Simulation summary

V_O–2H complex near the interface of a-HfO2 on a-InGaZnO4, 0.8 Å into the a-InGaZnO4 from interface 1 by r²SCAN (remark: one site in one model; a nearby site is lower; a lower state of another sort isn't counted; includes a wider rearrangement of the stack; a lower structure may be missing; the passivant doesn't stay bonded at the defect; not checked against measurements) => Eb (positive = bound) vs. 2 isolated interstitial H atoms 5.8 Å into a-InGaZnO4, EF at the VBM of a-InGaZnO4 -0.58 eV, BE (positive if bound) vs. 2 separate interstitial H 5.8 Å into a-InGaZnO4, EF at the a-InGaZnO4 gap centre -0.58 eV, Eb (positive = bound) vs. 2 isolated interstitial H atoms 5.8 Å into a-InGaZnO4, EF at the CBM of a-InGaZnO4 -0.58 eV